Simulation summary

a free-standing (001) film of 6 cation layers cut from polar orthorhombic (Pca21) HfO2 (polar axis c, 1×2 cell, with 3 × (F⁻ added on the positive face and O replaced by F on the negative face) per 52 Å² cell) was studied in PBEsol on r2SCAN+rVV10 geometries (remark: not checked against measurements), where its polymorph energy of the bulk from which the slab was cut, measured from the monoclinic (P21/c) bulk equals 60.0 meV per cation.
a free-standing (100) slab of nonpolar orthorhombic (Pbcn) ZrO2 with 6 cation layers (5.0 × 5.6 × 5.2 Å cell setting, bare surfaces, lateral lattice parameters relaxed, areas from the unrelaxed slab) was studied in PBEsol on r2SCAN+rVV10 geometries (remark: not checked against measurements), where its polymorph energy of the bulk from which the slab was cut, measured from the monoclinic (P21/c) bulk equals 159.5 meV per cation.
Within r2SCAN on r2SCAN+rVV10 geometries, a free-standing (112) slab of tetragonal (P42/nmc) Hf0.5Zr0.5O2 with 8 cation layers (indexed on a 3.6 × 3.6 × 5.2 Å cell, Hf and Zr in alternate planes, in-plane lattice relaxed, with areas as cut, bare) (remark: not checked against measurements) is found to have a polymorph energy of the bulk from which the slab was cut, measured from the monoclinic (P21/c) bulk of 114.1 meV per cation.